Simulation summary

Calculations on CO* → C* + O* on Rh(111) with rev-vdW-DF2 yield a carbon-oxygen distance in the activated complex (bond being broken) of 1.86 angstrom, an imaginary frequency of the transition state (magnitude, rigid slab) of 464 1/cm, a net charge on the adsorbate at the saddle point (Bader partitioning) of -0.86 e and a zero-point energy correction to the forward activation energy of -0.06 eV. With rev-vdW-DF2, we obtain for *CHC(O)CF(O)O → *CHC(O)CFO + *O over Cu(111) a carbon-oxygen distance in the activated complex (bond being broken) of 1.86 angstrom, an imaginary frequency of the transition state (magnitude, rigid slab) of 268 1/cm, a net charge on the adsorbate at the saddle point (Bader partitioning) of -1.66 e and a zero-point energy correction to the forward activation energy of -0.03 eV.